Within AM05, Zr2TiCu (space group P4/mmm) (+3% biaxial strain in the (100) plane) is found to have an electronic density of states near the Fermi level (within about 0.2 eV) of 0.863 states/eV per atom and an average band velocity magnitude at EF of 2.664 10⁵ m/s.